Computed values

Task: estimate the PBEsol on r2SCAN geometries result for one impact of a neutral 25 eV Ar atom on initially clean W(110) carrying 14.2 F per square nanometre (incident along the normal, aimed at a point 0.1 Å from the middle of the widest gap between the top atoms, on a line that passes 1.92 Å from F 1.6 Å above the top and 1.74 Å from F 1.2 Å above the top, slab at 0 K, at the moment of the greatest force on the projectile) (remark: not checked against measurements; one trajectory, not a mean).
Answer: potential energy (relative to the slab at rest and the projectile far away) 15.83 eV

Q: What does HSE06 on r2SCAN geometries give for an O atom (bonded to 3 Ga; 3.77 Å from the defect) at interstitial H (charge -1; as H on metal; nearest metals Ga at 1.6 Å, Ga at 2.3 Å, Ga at 3.0 Å, Ga at 3.1 Å and Ga at 3.2 Å) in glassy Ga2O3 (remark: such values missed their lab check; a learned potential made the glass; usually not the lowest form at this charge)?
A: The quadrupole coupling C_Q of ¹⁷O is 5.90 MHz.

Q: What does r²SCAN give for the complex formed by the Ga self-interstitial and a P-for-N substitution in wurtzite GaN (space group P63mc) (M_tot = 0 μ_B at q = +3, M_tot = 1 μ_B at q = +2, metastable state at q = +3) (remark: one charge is never the lowest (negative U); this method missed its lab check)?
A: The transition level above valence band (+3/+2) is 1.26 eV and the transition level below conduction band (+3/+2) is 1.10 eV.

Q: What does HSE06 on r2SCAN+rVV10 geometries give for (Li, P)-codoped w-GaN with Li on 8.33% and P on 8.33% of cation sites (0 GPa, one Ga40Li4P4N48 quasirandom supercell, spatially uniform +P to −P switching through P6_3/mmc)?
A: The calculated band gap (at the transition state) is 2.28 eV.

Q: What does r²SCAN give for an As-for-O substitution in rutile SnO2 (space group P42/mnm) (q = +3, As displaced from the lattice site on relaxation, similar to a vacancy–interstitial complex)?
A: The distance from As to O (the 2 nearest O among the neighbors of As and of its starting site) is 1.84 Å, the stretching force constant between As and O (the 2 nearest O among the neighbors of As and of its starting site) is 13.1 eV/Å², the distance from As to Sn (the nearest Sn among the neighbors of As and of its starting site) is 2.47 Å, the stretching force constant between As and Sn (the nearest Sn among the neighbors of As and of its starting site) is 14.5 eV/Å², the distance from As to O (the 3rd nearest O among the neighbors of As and of its starting site) is 2.57 Å and the stretching force constant between As and O (the 3rd nearest O among the neighbors of As and of its starting site) is -0.9 eV/Å².

Q: What does r2SCAN on HSE06 geometries give for a P antisite on the In site in zinc-blende InP (space group F-43m) (charge +1, spin 1/2, about C3v symmetry, nucleus: P with 3 In at 2.56 to 2.57 Å and 1 P at 2.61 Å, with the most spin) (remark: its structure isn't quite that of the measured centre)?
A: The net spin on the atom (in its Voronoi cell) is 0.350 electrons.

Task: estimate the HSE06 result for a Si vacancy near the interface between SiO2 and relaxed Si0.25Ge0.75(001) (1.0 Å into the Si0.25Ge0.75 from interface 1, at a site bonded to 1 Ge + 1 O + 2 Si) (remark: one site in one model).
Answer: net spin moment (charge state +2) 0.00 μB and shortest distance across the vacancy, O-Si (charge state +2) 1.67 Å

Q: What does r²SCAN give for Pt at an interstitial site in Ta2AlC (space group P63/mmc) (remark: not checked against measurements)?
A: The solution energy (against bulk Pt) is -0.22 eV.